Computed values

SOCl₂(ads) on clean Rh(111), coverage 1.01 per nm², intact | r²SCAN+rVV10 (remark: at best metastable, as a reacted form is lower in r2SCAN+rVV10) | shortest O-Rh bond length between adsorbate and surface 2.23 Å | shortest S-Rh bond length between adsorbate and surface 2.11 Å | largest change in S-Cl bond length on adsorption 0.063 Å | largest change in S-O bond length on adsorption 0.055 Å